First-principles data

ordered Mg₀.₅Zn₀.₅O(010) (Pmc2₁) (16.8 Å film) was studied in HSE06@PBE, where its CBM depth below vacuum equals 3.04 eV.
Within r2SCAN, silver thiophosphate(100) (Pmn2₁) (11.3 Å film) is found to have an average nearest-neighbor distance ⟨dNN⟩ of 2.215 angstrom, a film thickness (nucleus to nucleus) of 11.07 angstrom and a smallest interatomic separation of 2.016 angstrom.